Simulation summary

At the LAK on r2SCAN geometries level, P-4m2 InAlP₂ with 6.8×10²⁰ Mg atoms/cm³ occupying 6.25% of the Al positions (ordered alloy, periodically repeated neutral dopants, lattice constants fixed at the undoped r2SCAN values, no SOC) (remark: the same calculation in HSE06 missed its lab check) shows an optical effective mass of the undoped host at the same hole concentration in the rigid-band approximation of 0.700 m_e and an unscreened plasma frequency ħω_p (rigid-band model of the undoped host, same hole density) of 1.16 eV.
According to r2SCAN-D4/SMD//B3LYP-D4, HO₂⁻ attack on the Ti-N bond of Ti(OH)₃-NHTi(OH)₃ in water, with the O-O bond of HO₂⁻ kept intact (cluster model of an oxidised Ti nitride surface) (3 additional explicit waters, etchant concentration 1 mol/L, via initial coordination of the entering group to the metal) (remark: this method missed its lab check; includes the metal's uptake of water; the metal may hold too few waters; forms with a further bridge, which can be much lower, were left out) has a ΔG_TS4 relative to the sum of the isolated reactants (Ti-N scission, T = 25 °C) of -100.3 kJ mol⁻¹ and a G_rel of the product complex (25 °C, reference: infinitely separated reactants) of -181.4 kJ mol⁻¹.
According to rev-vdW-DF2, atomic Cl adsorbed on Co/Si-terminated CoSi(100) precovered with 3.4 CH2CHCH2 per nm² (1.17 nm² cell) has a Bader charge on the adsorbate (net) of -0.57 e, a work function change upon adsorption, ΔΦ of 0.39 eV and a maximum harmonic vibrational wavenumber of the adsorbate of 241 cm-1.
At the binary-encounter-Bethe (BEB) theory on G0W0 levels//ωB97X-D3(BJ) level, gaseous V(NMe2)2 (name: bis(dimethylamido)vanadium) (remark: not checked against measurements) shows a Maxwellian EII rate coefficient at kT_e = 2 eV of 1.5e-15 m³/s, a Maxwellian EII rate coefficient at kT_e = 3 eV of 8e-15 m³/s, a Maxwellian EII rate coefficient at kT_e = 5 eV of 3.9e-14 m³/s and a Maxwellian EII rate coefficient at kT_e = 10 eV of 1.7e-13 m³/s.
According to r2SCAN molecular dynamics, the recoil ejection of Si from the surface of Br-passivated 2×1 Si(100) surface with each dimer atom capped by a single Br (Si given 17.93 eV along the outward surface normal, 4 Si-Si bonds to the rest of the surface, Δz = 3.31 Å below the highest atom, 1.18 nm² cell, 0 K, single run) has an outward z-displacement of Si at time 116.45 fs of 6.55 Å.
According to DFT-r2SCAN, an O atom (bonded to 2 Ga and 1 Zn; 3.19 Å from the defect) at interstitial H (charge +1; as a hydroxyl; nearest metals Ga at 2.4 Å, Ga at 2.5 Å, Ga at 2.6 Å, Zn at 2.9 Å and Zn at 3.1 Å) in gallium zinc oxide (amorphous, 1 Ga per 1 Zn) (remark: such values missed their lab check; a learned potential made the glass; includes a lasting rearrangement of the glass; the sign means little, as η is near 1) has a C_Q(¹⁷O) of 4.30 MHz and an EFG asymmetry parameter η of 0.99.
According to r2SCAN ΔSCF on r2SCAN+rVV10 geometries, an O atom (in C3CoNO4; bonded to C and Co) of reacted Co(CO)3(NO) (split into C2CoNO3 (on Ir) and CO (on Ir and O)) on Ir(111), with a quarter layer of O in fcc hollows (2×2) (coverage 0.98 per nm²) (remark: not checked against measurements; other products may be lower) has a ΔBE(O 1s) vs. O bonded to C in Co(CO)₃(NO)(g) (adsorbate-free surface work function Φ added) of -3.63 eV, an O 1s BE shift, initial-state part (adsorbate-free surface WF added, reference: O bonded to C in gas-phase Co(CO)₃(NO)) of -0.86 eV and an O 1s BE shift due to final-state effects, referenced to O bound to C in Co(CO)₃(NO) vapor (WF of the adsorbate-free surface added to the BE) of -2.77 eV.
According to DD-PBE0 on HSE06 geometries, N(O)–Ga(Zn) in OZn (charge +1, spin 1/2, about Cs symmetry, nucleus: Ga with 3 O at 1.87 to 1.88 Å and 1 N at 1.89 Å, part of the defect, 1.89 Å from the atom with the most spin) (remark: the isotropic part lacks core polarization) has a ⁶⁹Ga isotropic hyperfine coupling of -113 MHz and a ⁶⁹Ga anisotropic hyperfine parameter b (A∥ = a + 2b) of 2.32 MHz.
At the r2SCAN+rVV10 level, a free-standing (111) film of 4 cation layers cut from brookite (Pbca) TiO2 (indexed on a 9.2 × 5.4 × 5.1 Å cell, with 7 H2O taken up on each face per 74 Å² cell) (remark: not checked against measurements) shows an effective coordination number (ECoN) of cation layer 1, counted from the surface (average of the two surfaces) of 5.6 and an effective coordination number (ECoN) of cation layer 2, counted from the surface (average of the two surfaces) of 5.8.
According to DFT-r2SCAN, Hᵢ–V(O) in monoclinic HfO₂ (O site type: 3 × Hf at mean 2.08 Å, spin polarization 0 μB at q = +1 and 1 μB at q = 0) (remark: one charge is never the lowest (negative U); from an extrapolated curve; such barriers missed their lab check, and real ones can be far lower) has a classical electron-capture energy barrier from the crossing of the configuration-coordinate curves, initial charge +1 of 0.11 eV and a Marcus activation energy for electron capture by the defect in charge state +1 of 0.13 eV.
According to DFT-HSE06, V(In)–W(In) in bixbyite In₂O₃ (charge +1, spin 1/2, on the In site with 6 O at a mean 2.18 Å and the In site with 6 O at a mean 2.19 Å, about C1 symmetry, nucleus: W with 6 O at 1.78 to 2.15 Å, part of the defect, 5.44 Å from the atom with the most spin) (remark: transition-metal guests' couplings missed their lab check; this charge is never the stable one; the isotropic part lacks core polarization; in a test radical the isotropic part was over 25% off the all-electron value) has an anisotropic ¹⁸³W hyperfine coupling constant b (A∥ = a + 2b) of 0.02 MHz.
According to PW6B95-D3(BJ)//ωB97X-D3(BJ), the gas-phase oxidative-addition pathway from Mo(C₆H₆)(CO)₂ + HI to MoH(C₆H₆)I(CO)₂ (remark: the same calculation in ωB97M-V missed its lab check on transition metals' reaction enthalpies; the path may end in a higher isomer of the product) has a ΔH of reaction at 298 K of -184.3 kJ mol⁻¹.
At the harmonic transition-state theory on rev-vdW-DF2 level, the reaction Mo((CH3)3CN)2(N(CH3)2)2* → Mo((CH3)3CN)(N(CH3)2)2* + (CH3)3CN* on Mo(321) precovered with 3.0 N(CH3)2 per nm² (1.67 nm² surface supercell) (remark: this method missed its lab check on clean surfaces' barriers; the saddle has no imaginary mode on a rigid slab; any barrier to entering the layer is left out; may be too fast, as any rise to the separated fragments isn't counted) shows a log10 of the unblocked reaction probability per gas-surface encounter at 300 °C (no blocking by the layer) of -20.6.
According to DD-r2SCAN, Zn(Sn)–Sb(Sn) in tetragonal rutile O₂Sn (ground-state structure at each charge state q) (remark: the supercell may bias an open shell's anisotropy; not checked against measurements) has a rate of change of the formation energy with equibiaxial tensile strain in (001), charge +1, Fermi level at the top of the valence band of 7 meV/%, a strain sensitivity of the defect formation energy under [100] uniaxial tensile stress, signed minimum over orientations (q = +1, Fermi level at VBM) of -3 meV/% and a strain coefficient of the formation energy (tension positive) for uniaxial loading along [100] with free lateral relaxation, most positive over orientations, charge +1, Fermi level at EV of 6 meV/%.
According to RPBE on r2SCAN geometries, the recoil ejection of F from the surface of α-cristobalite SiO₂(101) with 4.9 single silanols per nm² after addition of 0.6 HF per nm² (outward normal impulse on the fluorine atom, bound to 1 surface silicon atom and recessed 1.62 Å from the highest atom, 1.63 nm² simulation cell at 0 K) (remark: not checked against measurements) has a neutral F removal energy at frozen geometry of 6.77 eV.
At the DFT-r2SCAN level, Cu₃Sn (space group Pmmn) (D0a, axes ordered b < c < a, shear system (010)[001] with the remaining five stress components relaxed) shows an elastic strain energy per atom at a shear strain of 13.1% of 35.1 meV/atom and an elastic strain energy per atom at a shear strain of 14% of 38.7 meV/atom.